Relaxed structures from a DFT study of these cases:
- an O vacancy with added 2 H near the interface of amorphous Al2O3 on amorphous SiO2
- an O vacancy near the interface of amorphous Al2O3 on amorphous SiO2

They can include metastable forms and reference structures, such as a clean host or a free molecule. Learned potentials proposed many of the starting structures, and made any amorphous part.

A periodic cell (Al52H2O147Si35, charge +4), relaxed in r2SCAN:
236
Lattice="11 0 0 0 11 0 0 0 24.3453" pbc="T T T"
Al 2.409 8.282 0.016
Al 5.365 0.982 0.102
Al 2.534 2.897 0.144
O 2.914 6.29 0.181
Si 7.137 7.364 0.222
O 4.208 8.648 0.33
O 1.1 1.926 0.381
Si 8.94 5.109 0.427
O 4.106 2.157 0.535
Al 6.06 4.771 0.589
O 2.35 10.198 0.581
Al 0.884 0.178 0.683
Al 10.572 2.786 0.813
O 9.49 1.514 1.105
O 7.708 4.307 1.218
O 6.093 6.503 1.189
Al 9.867 7.706 1.175
O 8.11 8.245 1.23
Al 3.83 9.979 1.533
O 5.129 0.154 1.714
O 9.575 5.982 1.69
O 1.888 7.895 1.691
O 2.653 3.706 1.81
Al 2.435 6.22 1.917
O 5.469 4.107 2.12
Al 4.197 2.941 2.185
Al 8.512 1.208 2.44
O 10.944 3.524 2.404
O 10.526 8.516 2.529
O 0.638 10.846 2.451
O 7.501 10.794 2.71
Al 7.428 9.056 2.762
Al 1.28 9.169 2.772
Al 5.482 6.735 2.901
Al 7.126 4.046 3.008
Al 10.43 5.13 3.003
O 5.84 8.417 3.011
O 7.11 2.213 3.082
O 1.261 5.504 3.065
O 3.08 9.852 3.131
Al 5.953 0.815 3.184
O 3.749 6.366 3.169
Al 1.536 3.638 3.265
O 4.435 1.96 3.64
Al 0.323 0.847 3.839
O 9.608 1.327 3.861
O 8.714 4.155 3.913
O 1.661 1.961 3.98
O 6.435 5.614 4.001
O 8.412 8.443 4.078
Al 10.205 8.035 4.247
O 10.078 6.294 4.267
O 0.968 8.582 4.449
O 2.836 4.01 4.513
Al 3.889 10.307 4.594
Al 3.07 5.721 4.724
O 5.578 10.835 4.653
Al 3.209 2.306 5.005
Al 9.33 2.592 5.067
O 10.839 3.523 5.194
Al 9.156 5.28 5.357
O 0.269 10.867 5.388
O 3.071 0.532 5.634
O 3.602 8.846 5.589
Al 6.212 5.993 5.79
Al 1.921 8.319 5.845
Al 7.901 8.294 5.763
O 4.393 5.778 5.894
O 1.942 6.581 5.93
Al 6.518 0.149 6.141
O 7.961 10.113 6.119
O 8.076 6.462 6.154
O 6.154 7.792 6.204
O 9.82 8.415 6.172
Al 9.686 10.526 6.265
O 8.636 3.789 6.374
Al 1.616 0.085 6.493
O 9.557 1.361 6.509
O 6.642 1.8 6.495
O 10.447 5.606 6.74
Al 4.792 8.658 6.84
O 3.52 2.991 6.911
Al 10.694 3.863 6.886
O 6.103 4.665 7.094
Al 7.156 3.259 7.166
O 1.712 9.464 7.296
O 5.65 10.148 7.273
Al 4.269 4.652 7.355
Al 1.416 5.88 7.479
Al 9.716 7.029 7.524
O 1.279 4.128 7.57
O 1.192 1.315 7.669
Al 10.424 1.3 8.134
Al 2.194 2.746 8.112
O 9.965 10.55 8.104
O 3.067 5.8 8.279
O 10.14 3.027 8.402
O 0.363 7.104 8.417
O 8.583 8.163 8.525
O 4.099 8.8 8.514
O 8.869 5.777 8.871
Al 2.464 9.314 8.917
O 7.433 3.344 9
Al 5.67 9.809 8.992
Al 8.696 9.822 9.003
O 4.486 4.126 9.239
Al 9.061 4.082 9.246
Al 7.637 6.926 9.427
O 7.306 10.789 9.397
O 4.95 0.217 9.803
O 6.311 8.24 9.796
O 1.893 2.683 9.898
Al 6.067 4.037 9.9
Al 3.244 5.189 10.005
O 2.393 10.706 10.025
Al 0.658 6.933 10.127
O 10.79 0.846 10.187
O 2.034 8.093 10.211
O 1.431 5.369 10.274
O 6.47 5.742 10.311
Al 6.466 0.896 10.567
Al 1.598 1.172 10.787
O 9.704 3.879 10.867
O 9.194 9.812 10.907
O 4.022 6.612 11.029
O 5.927 2.624 11.12
Al 5.708 7.195 11.087
Al 3.94 10.701 11.142
O 8.228 7.223 11.208
Si 9.71 0.389 11.296
O 8.437 1.498 11.299
Al 1.251 3.912 11.378
O 10.681 7.671 11.361
Si 2.954 7.789 11.544
H 8.45 6.355 11.592
O 3.064 4.128 11.719
Si 9.348 8.358 11.788
O 3.944 9.037 11.779
O 5.835 0.028 12.008
Si 8.876 3.098 11.974
O 3.012 0.811 12.126
O 0.882 2.24 12.209
O 7.583 3.982 12.358
Si 6.232 3.153 12.699
O 0.638 4.901 12.705
O 2.045 7.245 12.713
O 10.339 0.314 12.766
O 6.161 8.018 12.78
H 5.32 8.517 12.904
O 5.146 4.187 13.23
O 9.599 2.773 13.334
Si 3.51 4.052 13.297
O 8.783 8.563 13.264
Si 10.849 1.769 13.425
Si 6.025 0.363 13.591
O 6.583 1.892 13.636
Si 1.429 5.96 13.602
Si 3.178 1.013 13.768
O 3.193 2.611 13.979
Si 7.318 8.648 13.986
O 2.812 5.231 14.136
O 4.566 0.325 14.238
O 6.979 10.213 14.18
O 2.04 0.16 14.489
O 0.455 6.594 14.685
O 0.147 1.675 14.968
O 7.155 7.798 15.286
Si 1.068 0.569 15.753
Si 10.875 6.552 16.209
O 0.221 10.337 16.267
O 9.699 5.448 16.386
O 10.231 8.006 16.523
O 1.922 1.28 16.868
Si 6.875 7.854 16.941
O 1.125 6.22 17.144
O 5.364 7.345 17.137
O 7.117 9.421 17.342
Si 10.648 9.305 17.399
O 8.133 1.162 17.644
O 1.744 3.713 17.63
O 7.739 6.681 17.599
Si 8.803 5.471 17.764
O 3.187 8.34 17.904
O 8.163 3.974 17.952
Si 1.903 2.221 18.189
Si 1.868 5.228 18.176
O 3.418 5.699 18.151
Si 4.204 7.12 18.235
O 9.436 9.975 18.192
Si 7.957 10.593 18.181
O 0.703 8.888 18.513
Si 7.974 2.498 18.637
O 3.312 1.998 18.939
O 9.764 6.017 18.944
Si 2.212 8.969 19.03
O 0.741 1.726 19.221
O 6.485 2.261 19.261
O 2.593 10.5 19.263
O 1.141 5.248 19.628
O 7.255 10.758 19.631
O 4.75 7.221 19.772
O 9.024 2.407 19.885
Si 3.311 0.747 19.983
Si 6.294 0.948 20.218
Si 10.699 5.708 20.24
O 4.809 0.353 20.296
O 2.386 8.064 20.355
Si 0.764 1.339 20.823
Si 3.733 7.465 21.025
O 9.785 4.666 21.055
O 10.926 0.025 21.22
O 2.341 1.16 21.235
Si 9.576 3.108 21.256
O 0.005 6.831 21.319
O 0.04 2.523 21.642
O 6.582 1.377 21.722
O 3.46 6.143 21.901
O 4.358 8.584 22.008
O 9.871 8.91 22.155
O 8.548 2.856 22.479
Si 10.072 10.466 22.499
Si 10.995 7.814 22.584
O 8.657 0.217 22.693
Si 7.72 1.514 22.846
O 1.499 8.294 22.926
O 2.521 4.034 23.24
Si 3.484 5.312 23.279
Si 5.074 9.11 23.318
O 5.111 10.684 23.374
O 6.492 8.332 23.499
O 5 4.842 23.628
O 7.988 6.137 23.898
O 10.82 10.497 23.916
O 10.471 7.228 24.013
O 6.914 1.697 24.245
O 10.061 4.16 24.22

A periodic cell (Al52H2O147Si35, charge +4), relaxed in r2SCAN:
236
Lattice="11 0 0 0 11 0 0 0 24.3453" pbc="T T T"
Al 5.433 1.094 0.007
Al 2.466 2.85 0.034
O 3.927 9.004 0.131
O 0.9 2.049 0.198
Si 7.015 7.486 0.207
O 3.131 6.128 0.287
O 4.106 2.195 0.404
Si 8.778 5.258 0.481
O 2.116 10.639 0.578
Al 5.937 4.882 0.676
Al 0.418 0.417 0.83
Al 10.495 2.962 0.804
Al 9.837 7.927 1.018
O 8.056 8.384 1.14
O 9.704 1.464 1.235
O 5.978 6.639 1.184
O 7.6 4.491 1.362
Al 3.657 10.276 1.439
O 1.84 8.18 1.49
O 5.112 0.245 1.61
O 9.507 6.199 1.615
O 2.507 3.44 1.762
Al 2.522 6.572 1.806
Al 4.122 2.891 2.099
O 5.308 4.152 2.154
O 10.821 3.748 2.409
Al 8.499 1.27 2.474
O 10.511 8.511 2.495
O 0.488 10.948 2.583
Al 10.641 5.485 2.729
Al 7.456 9.112 2.749
O 7.509 10.84 2.669
O 1.378 5.66 2.816
Al 1.204 9.295 2.769
O 7.022 2.247 2.869
Al 5.453 6.923 2.907
O 5.841 8.582 2.991
Al 5.937 0.838 3.095
Al 6.939 4.082 3.123
O 3.017 10.003 3.061
Al 1.496 3.709 3.175
O 3.719 6.632 3.161
O 4.339 1.951 3.588
O 6.371 5.757 3.91
Al 0.171 0.951 3.988
O 9.441 1.365 3.988
O 8.415 8.405 4.036
O 1.478 2.113 4.086
O 10.07 6.196 4.192
Al 10.191 7.99 4.23
O 2.788 4.107 4.408
O 0.961 8.59 4.396
O 8.111 3.946 4.485
Al 3.877 10.4 4.526
Al 3.108 5.809 4.64
O 5.58 10.912 4.601
Al 3.124 2.373 4.955
O 10.428 3.531 5.295
Al 8.946 2.442 5.351
Al 9.251 5.107 5.359
O 0.251 10.868 5.438
O 3.627 8.914 5.501
O 3.028 0.586 5.574
Al 6.27 5.998 5.719
Al 7.948 8.248 5.746
O 4.422 5.815 5.797
O 1.94 6.606 5.813
Al 1.954 8.346 5.78
Al 6.625 0.153 6.024
O 7.071 1.853 6.115
O 8.127 6.399 6.081
O 9.85 8.365 6.135
O 8.02 10.083 6.052
O 6.196 7.805 6.164
Al 9.729 10.446 6.368
Al 1.635 0.079 6.497
O 9.582 1.285 6.683
O 10.538 5.594 6.714
Al 4.842 8.735 6.748
O 3.535 3.012 6.818
Al 10.644 3.785 7.001
O 8.695 3.857 6.989
O 6.056 4.626 6.985
Al 7.075 3.243 7.169
Al 4.249 4.696 7.234
O 5.701 10.245 7.204
Al 1.345 5.872 7.334
O 1.721 9.439 7.25
O 1.312 4.096 7.508
Al 9.693 6.953 7.525
O 1.26 1.274 7.712
Al 2.244 2.737 8.089
O 3.053 5.9 8.097
O 10.036 10.444 8.187
Al 10.496 1.222 8.265
O 0.376 7.059 8.41
O 4.104 8.862 8.389
O 8.568 8.143 8.454
O 10.299 2.945 8.583
O 8.869 5.764 8.807
Al 2.476 9.273 8.88
Al 5.702 9.815 8.936
O 7.225 3.166 8.99
Al 8.917 3.995 9.007
Al 8.734 9.745 9.087
O 4.422 4.185 9.18
Al 7.672 6.893 9.427
O 7.348 10.761 9.392
O 6.219 8.215 9.676
O 4.987 0.246 9.75
Al 3.344 5.463 9.782
O 2.014 2.621 9.887
Al 5.975 3.994 9.95
O 2.429 10.661 9.989
Al 0.66 6.869 10.112
O 10.832 0.794 10.237
O 2.065 8.025 10.2
O 1.604 5.358 10.313
O 6.472 5.67 10.255
Al 6.508 0.896 10.549
O 9.406 3.941 10.726
Al 1.646 1.1 10.763
O 4.143 6.638 10.987
O 9.248 9.775 10.953
Al 5.948 7.193 11.123
O 7.98 7.407 11.128
Al 4.005 10.685 11.106
O 5.884 2.606 11.208
Si 9.717 0.342 11.328
O 8.435 1.458 11.324
Al 1.541 3.802 11.268
O 10.583 7.504 11.312
Si 3.054 7.783 11.509
Si 9.224 8.188 11.741
O 3.948 9.06 11.762
Si 8.807 3.115 11.907
O 3.155 4.02 11.917
O 5.847 10.967 11.953
O 3.032 0.766 12.107
O 0.966 2.251 12.155
O 7.549 3.881 12.547
O 0.721 4.901 12.689
O 2.189 7.169 12.716
O 10.342 0.373 12.802
Si 6.218 3.038 12.819
O 6.198 7.662 12.977
H 10.871 4.636 13.079
O 9.763 2.945 13.183
O 8.82 8.428 13.283
Si 10.907 1.823 13.356
Si 3.545 3.892 13.472
O 5.166 4.03 13.496
Si 6.005 0.198 13.557
H 5.515 7.327 13.582
O 6.562 1.72 13.684
Si 1.595 5.987 13.67
Si 3.167 0.87 13.76
Si 7.373 8.501 14.017
O 3.17 2.45 14.116
O 6.971 10.056 14.13
O 4.537 0.136 14.197
O 2.824 5.115 14.269
O 1.972 0.04 14.429
O 0.515 6.525 14.685
O 0.228 1.767 14.903
O 7.222 7.735 15.377
Si 1.028 0.552 15.675
Si 10.955 6.498 16.235
O 0.044 10.421 16.195
O 9.719 5.46 16.345
O 10.407 7.976 16.56
O 1.958 1.148 16.806
Si 6.899 7.781 17.012
O 1.182 6.032 17.137
O 5.41 7.182 17.16
Si 10.686 9.347 17.375
O 7.083 9.352 17.439
O 8.213 1.077 17.634
O 1.636 3.52 17.73
Si 8.86 5.421 17.747
O 7.806 6.646 17.687
O 3.135 8.051 17.788
O 8.256 3.908 17.873
O 3.47 5.46 18.14
Si 1.889 2 18.183
Si 1.899 5.046 18.204
Si 4.214 6.912 18.215
O 9.432 9.846 18.227
Si 7.98 10.528 18.215
O 0.838 9.127 18.447
Si 8.075 2.447 18.582
O 9.857 5.894 18.923
Si 2.34 8.883 18.918
O 3.301 1.883 18.95
O 3.067 10.293 19.104
O 0.781 1.282 19.157
O 6.575 2.268 19.189
O 1.216 5.173 19.668
O 7.322 10.776 19.676
O 9.13 2.378 19.833
O 4.724 7.12 19.75
Si 3.435 0.604 19.948
Si 6.406 1.02 20.226
Si 10.759 5.62 20.244
O 2.378 8.004 20.273
O 4.928 0.479 20.427
Si 0.831 1.153 20.805
Si 3.731 7.476 21.004
O 9.839 4.604 21.097
O 2.376 0.801 21.179
Si 9.789 3.016 21.188
O 0.346 2.588 21.34
O 0.034 6.804 21.264
O 10.845 0.108 21.527
O 6.797 1.575 21.666
O 4.338 8.73 21.839
O 3.502 6.23 21.981
O 9.804 8.854 22.102
O 9.014 2.528 22.522
Si 10.986 7.805 22.497
Si 9.954 10.348 22.652
O 1.441 8.472 22.759
Si 7.843 1.471 22.865
O 8.501 10.998 22.878
O 2.579 4.033 23.17
Si 4.964 9.28 23.192
O 5.184 10.845 23.216
Si 3.571 5.292 23.299
O 6.305 8.416 23.504
O 5.109 4.798 23.556
O 7.88 6.263 23.896
O 10.539 7.255 23.957
O 7.022 1.775 24.231
O 9.833 4.258 24.242
Al 2.101 8.96 24.228
O 10.632 10.227 24.151

A periodic cell (Al52H2O147Si35, charge +2), relaxed in r2SCAN:
236
Lattice="11 0 0 0 11 0 0 0 24.3453" pbc="T T T"
Al 2.381 8.434 0.018
Al 5.377 1.04 0.102
Al 2.5 2.925 0.115
O 2.878 6.372 0.188
Si 7.119 7.449 0.216
O 1.036 1.979 0.33
O 4.179 8.767 0.326
Si 8.901 5.198 0.405
O 4.088 2.192 0.479
Al 5.997 4.847 0.565
O 2.332 10.327 0.57
Al 0.818 0.245 0.717
Al 10.517 2.845 0.814
O 7.653 4.383 1.131
O 9.475 1.546 1.169
O 6.07 6.575 1.163
Al 9.846 7.791 1.195
O 8.088 8.345 1.215
Al 3.799 10.081 1.557
O 5.134 0.225 1.711
O 9.53 6.077 1.656
O 1.867 8.026 1.677
O 2.641 3.711 1.752
Al 2.387 6.349 1.91
Al 4.183 2.968 2.15
O 5.441 4.142 2.069
O 10.922 3.573 2.385
Al 8.51 1.284 2.538
O 0.594 10.897 2.482
O 10.511 8.557 2.567
Al 7.42 9.116 2.794
Al 1.247 9.233 2.825
O 7.494 10.858 2.76
Al 5.451 6.797 2.893
Al 7.14 4.127 2.972
Al 10.33 5.176 2.975
O 1.214 5.563 2.964
O 5.824 8.476 2.982
O 7.093 2.293 3.084
O 3.057 9.918 3.144
Al 5.934 0.881 3.226
Al 1.527 3.698 3.17
O 3.705 6.457 3.153
O 4.421 2.012 3.614
O 8.765 4.395 3.697
Al 0.309 0.902 3.896
O 1.657 2.011 3.886
O 6.378 5.635 3.936
O 9.582 1.363 3.961
O 8.4 8.42 4.069
O 10.168 6.293 4.324
Al 10.198 8.023 4.286
O 2.769 4.081 4.431
O 0.96 8.605 4.477
Al 3.866 10.318 4.636
Al 3.034 5.774 4.709
O 5.553 10.856 4.661
Al 3.162 2.354 4.959
Al 9.129 5.209 5.324
Al 9.39 2.378 5.392
O 10.877 3.286 5.414
O 0.24 10.923 5.451
O 3.009 0.556 5.594
O 3.558 8.836 5.584
Al 6.214 5.963 5.744
O 4.381 5.753 5.821
Al 7.875 8.244 5.755
Al 1.872 8.37 5.905
O 8.029 6.422 6.05
O 1.969 6.623 6.039
O 8.384 3.67 6.084
O 6.109 7.747 6.148
O 7.966 10.05 6.12
Al 6.491 0.048 6.198
O 9.838 8.366 6.188
Al 9.693 10.434 6.423
Al 1.601 0.171 6.554
O 6.535 1.68 6.616
O 9.478 1.238 6.738
O 3.522 2.986 6.69
O 10.328 5.48 6.713
Al 4.724 8.546 6.849
Al 10.967 3.908 7.008
O 6.08 4.628 7.029
Al 7.083 3.188 7.128
Al 4.312 4.582 7.239
O 1.68 9.521 7.326
O 5.597 10.009 7.252
Al 9.775 6.929 7.531
O 1.271 1.45 7.711
O 1.518 4.24 7.706
Al 1.784 5.962 7.684
Al 2.504 2.81 8.217
O 10.108 10.49 8.199
Al 10.503 1.309 8.301
O 3.442 5.887 8.332
O 10.141 3.093 8.38
O 0.445 6.953 8.445
O 3.992 8.743 8.51
O 8.809 8.103 8.585
O 8.697 5.685 8.717
O 7.344 3.291 8.944
O 4.233 3.669 9.002
Al 2.424 9.387 8.97
Al 5.684 9.602 8.978
Al 8.924 9.717 9.218
Al 8.963 4.037 9.272
Al 7.71 6.977 9.356
O 7.307 10.331 9.365
O 6.202 7.894 9.615
O 5.048 0.14 9.685
Al 5.827 3.646 9.825
O 1.967 2.714 9.938
O 2.433 10.837 9.961
Al 3.713 5.323 10.082
O 10.865 1.01 10.195
Al 0.694 6.869 10.178
O 1.689 5.441 10.334
O 1.853 8.223 10.32
O 5.615 5.279 10.411
Al 6.654 0.637 10.482
Al 1.61 1.22 10.792
O 8.309 1.179 10.827
O 9.758 4.167 10.839
O 9.596 9.826 10.873
O 5.968 2.422 11.12
O 7.788 6.699 11.098
O 3.976 6.857 11.08
Al 4.029 10.832 11.086
Si 9.67 0.434 11.198
Al 5.83 6.951 11.191
H 10.166 8.437 11.233
Al 1.583 3.903 11.267
O 10.33 7.407 11.303
Si 2.942 7.988 11.592
O 3.32 4.157 11.749
O 3.71 9.316 11.854
O 5.803 10.908 11.909
O 3.077 0.978 12.056
O 0.936 2.417 12.185
Si 8.984 6.767 12.212
Si 9.15 4.443 12.31
O 7.625 3.977 12.386
Si 6.458 2.917 12.638
O 10.069 0.77 12.73
O 0.958 4.982 12.776
O 2.05 7.386 12.798
O 6.018 7.675 12.78
Si 10.773 2.106 13.317
Si 3.749 3.992 13.328
H 0.285 4.52 13.33
O 8.589 7.878 13.3
O 9.947 3.523 13.401
O 5.343 3.822 13.375
Si 6.104 0.172 13.478
O 6.883 1.619 13.505
Si 3.236 1.069 13.702
Si 1.805 6.094 13.73
Si 7.058 8.29 13.841
O 3.123 2.662 14.021
O 6.957 9.926 14.012
O 3.171 5.311 14.109
O 4.652 0.43 14.155
O 2.061 0.213 14.386
O 0.154 1.838 14.84
O 0.736 6.425 14.844
O 6.943 7.693 15.317
Si 1.036 0.677 15.572
O 0.131 10.482 16.113
Si 0.016 6.56 16.307
O 9.806 5.492 16.428
O 10.423 8.049 16.457
O 1.91 1.321 16.733
Si 6.837 7.819 16.931
O 5.404 7.179 17.301
O 7.043 9.404 17.345
Si 10.681 9.428 17.27
O 1.153 6.247 17.375
O 8.146 1.173 17.594
O 7.845 6.751 17.6
O 1.613 3.684 17.695
Si 8.858 5.511 17.773
O 3.137 8.136 17.842
O 8.216 4.004 17.9
Si 1.849 2.15 18.11
O 9.402 9.955 18.071
Si 7.926 10.59 18.108
Si 1.854 5.152 18.328
O 3.427 5.55 18.316
Si 4.19 6.994 18.317
O 0.775 9.171 18.402
Si 8.017 2.522 18.572
O 3.255 2.005 18.893
Si 2.276 8.985 18.906
O 9.787 5.991 19.011
O 2.944 10.429 19.028
O 0.716 1.478 19.081
O 6.522 2.323 19.192
O 7.253 10.805 19.576
O 9.06 2.434 19.832
O 1.125 5.151 19.773
Si 3.358 0.719 19.884
O 4.671 7.247 19.852
Si 6.35 1.032 20.18
Si 10.679 5.666 20.333
O 2.318 8.177 20.31
O 4.848 0.523 20.357
Si 0.742 1.262 20.714
O 2.29 0.928 21.103
O 9.71 4.655 21.138
Si 3.624 7.562 21.06
Si 9.674 3.066 21.212
O 10.729 0.15 21.273
O 0.231 2.635 21.378
O 0.023 6.786 21.403
O 6.729 1.502 21.647
O 3.329 6.241 21.922
O 4.283 8.683 22.018
O 9.904 8.908 22.114
O 8.858 2.598 22.521
Si 9.99 10.448 22.549
Si 0.03 7.848 22.602
O 8.499 0.017 22.815
Si 7.768 1.453 22.863
O 1.528 8.38 22.889
O 2.485 4.093 23.235
Si 3.419 5.393 23.289
Si 5.05 9.196 23.311
O 5.157 10.768 23.332
O 6.447 8.383 23.474
O 4.955 4.945 23.585
O 8.007 6.266 23.863
O 10.782 10.506 23.941
O 10.534 7.338 24.058
O 6.915 1.768 24.201
O 10.016 4.228 24.217

A periodic cell (Al52H2O147Si35, charge +2), relaxed in r2SCAN:
236
Lattice="11 0 0 0 11 0 0 0 24.3453" pbc="T T T"
Al 2.382 8.411 0.003
Al 5.362 1.009 0.103
Al 2.508 2.91 0.107
O 2.873 6.347 0.15
Si 7.14 7.423 0.2
O 4.186 8.72 0.323
O 1.051 1.961 0.355
Si 8.929 5.173 0.398
O 4.079 2.162 0.488
Al 6.023 4.811 0.547
O 2.353 10.296 0.585
Al 0.85 0.227 0.738
Al 10.535 2.83 0.832
O 7.681 4.364 1.133
O 6.086 6.546 1.134
O 9.475 1.552 1.188
Al 9.866 7.77 1.18
O 8.106 8.318 1.205
Al 3.826 10.029 1.565
O 5.142 0.194 1.712
O 2.648 3.719 1.741
O 9.562 6.053 1.653
O 1.859 7.99 1.659
Al 2.393 6.312 1.873
Al 4.187 2.957 2.146
O 5.46 4.112 2.053
O 10.938 3.579 2.394
O 0.607 10.878 2.498
Al 8.518 1.276 2.556
O 10.52 8.535 2.559
Al 5.46 6.782 2.85
Al 7.433 9.102 2.778
Al 1.259 9.207 2.815
O 7.506 10.845 2.762
O 5.834 8.462 2.942
Al 7.153 4.114 2.966
Al 10.337 5.166 2.997
O 1.253 5.56 3.009
O 7.098 2.28 3.096
O 3.719 6.439 3.094
O 3.068 9.874 3.147
Al 5.938 0.862 3.222
Al 1.542 3.679 3.17
O 4.42 1.988 3.605
O 8.774 4.373 3.724
Al 0.313 0.878 3.914
O 1.652 1.997 3.893
O 6.394 5.635 3.897
O 9.591 1.358 3.983
O 8.407 8.419 4.067
O 10.173 6.288 4.336
Al 10.203 8.02 4.282
O 2.789 4.053 4.42
O 0.958 8.62 4.479
Al 2.999 5.769 4.634
Al 3.863 10.3 4.639
O 5.552 10.818 4.644
Al 3.167 2.333 4.955
Al 9.128 5.212 5.344
Al 9.394 2.384 5.41
O 10.878 3.297 5.441
O 0.243 10.925 5.482
O 3.009 0.544 5.598
O 3.563 8.834 5.609
O 4.369 5.748 5.729
Al 6.199 5.979 5.696
Al 7.874 8.237 5.752
Al 1.874 8.375 5.906
O 8.006 6.419 6.019
O 1.95 6.62 5.982
O 8.402 3.676 6.141
O 7.98 10.043 6.119
Al 6.498 0.028 6.169
O 6.099 7.755 6.151
O 9.85 8.36 6.193
Al 9.697 10.442 6.449
O 6.527 1.679 6.497
Al 1.609 0.172 6.583
O 3.524 2.979 6.689
O 10.324 5.497 6.74
O 9.477 1.249 6.766
Al 4.729 8.56 6.881
Al 10.967 3.921 7.033
O 6.059 4.631 6.966
Al 7.021 3.176 7.069
Al 4.297 4.6 7.153
O 1.695 9.518 7.348
O 5.611 10.027 7.262
Al 9.84 6.983 7.538
Al 1.8 5.974 7.627
O 1.273 1.466 7.728
O 1.529 4.254 7.713
Al 2.519 2.826 8.236
O 3.487 5.967 8.207
O 10.13 10.495 8.218
Al 10.507 1.31 8.321
O 10.135 3.114 8.424
O 0.506 6.972 8.425
O 4.016 8.779 8.546
O 8.855 8.114 8.599
O 8.676 5.68 8.721
O 7.248 3.248 8.903
O 4.195 3.737 8.992
Al 2.433 9.391 9.008
Al 5.71 9.651 8.995
Al 8.835 4.023 9.161
Al 8.955 9.725 9.272
Al 7.738 7.005 9.357
O 7.336 10.392 9.364
O 6.247 7.938 9.625
O 5.059 0.188 9.705
Al 5.769 3.645 9.855
Al 3.764 5.45 9.939
O 2.009 2.701 9.965
O 2.424 10.851 9.988
O 10.825 1.1 10.225
Al 0.77 6.851 10.158
O 5.637 5.317 10.344
O 1.85 5.427 10.262
O 1.895 8.215 10.359
Al 6.676 0.667 10.516
Al 1.597 1.224 10.836
O 8.303 1.256 10.924
H 10.008 3.07 10.877
O 9.554 3.936 10.874
O 9.559 9.88 10.898
O 7.834 6.679 11.081
O 4.027 6.881 11.059
Al 4.036 10.851 11.108
Si 9.65 0.437 11.247
O 5.93 2.466 11.183
Al 5.878 6.965 11.19
Al 1.747 3.916 11.295
O 10.488 6.886 11.334
Si 2.988 7.987 11.634
O 3.377 4.078 11.907
O 3.752 9.323 11.861
O 5.816 10.918 11.917
O 3.044 0.937 12.123
Si 9.076 6.74 12.15
O 0.927 2.483 12.186
H 0.286 5.685 12.213
O 7.497 4.046 12.5
Si 9.038 4.427 12.502
O 0.946 5.077 12.635
Si 6.388 2.914 12.733
O 10.158 0.756 12.75
O 6.079 7.668 12.776
O 2.187 7.371 12.889
O 8.673 7.827 13.263
Si 10.808 2.114 13.36
O 9.822 3.394 13.432
Si 6.134 0.133 13.491
O 6.873 1.6 13.543
Si 3.7 3.895 13.489
O 5.296 3.748 13.577
Si 1.763 6.065 13.748
Si 3.242 0.966 13.775
Si 7.156 8.267 13.812
O 7.043 9.906 13.972
O 4.675 0.33 14.178
O 3.103 2.539 14.152
O 3.01 5.171 14.249
O 2.088 0.106 14.486
O 0.613 6.459 14.761
O 0.226 1.825 14.865
O 7.031 7.686 15.295
Si 1.044 0.639 15.627
Si 10.937 6.562 16.246
O 0.108 10.463 16.155
O 9.734 5.488 16.4
O 10.33 8.042 16.444
O 1.872 1.282 16.82
Si 6.837 7.838 16.896
O 5.365 7.263 17.216
O 1.124 6.255 17.267
O 7.048 9.423 17.31
Si 10.64 9.393 17.285
O 8.133 1.18 17.61
O 7.774 6.739 17.62
O 1.669 3.715 17.652
Si 8.813 5.518 17.763
O 8.185 4.008 17.929
O 3.157 8.275 17.871
Si 1.859 2.198 18.14
O 9.39 9.957 18.105
Si 7.918 10.592 18.107
O 3.404 5.65 18.246
Si 1.847 5.204 18.252
Si 4.184 7.083 18.274
O 0.717 9.055 18.414
Si 7.992 2.521 18.594
O 3.279 2.022 18.894
O 9.777 6.036 18.96
Si 2.213 8.999 18.959
O 0.723 1.65 19.181
O 6.501 2.302 19.222
O 2.703 10.497 19.19
O 7.242 10.782 19.575
O 1.116 5.203 19.702
O 4.697 7.264 19.813
Si 3.322 0.774 19.934
O 9.036 2.439 19.854
Si 6.317 0.988 20.176
O 4.821 0.439 20.294
Si 10.676 5.718 20.275
O 2.322 8.121 20.315
Si 0.762 1.357 20.799
Si 3.652 7.528 21.034
O 9.714 4.705 21.079
O 2.337 1.141 21.189
Si 9.593 3.129 21.228
O 10.884 0.107 21.296
O 0.003 6.841 21.35
O 0.102 2.622 21.544
O 6.643 1.414 21.669
O 3.368 6.196 21.886
O 4.291 8.64 22.017
O 9.881 8.943 22.146
O 8.633 2.802 22.482
Si 0.013 7.862 22.585
Si 10.051 10.485 22.556
O 8.611 0.177 22.769
Si 7.724 1.516 22.846
O 1.513 8.384 22.883
O 2.496 4.065 23.214
Si 3.435 5.361 23.263
Si 5.055 9.159 23.309
O 5.138 10.731 23.342
O 6.466 8.367 23.468
O 4.965 4.909 23.579
O 8.029 6.236 23.854
O 10.527 7.309 24.031
O 10.796 10.494 23.977
O 6.888 1.76 24.208
O 10.047 4.201 24.214
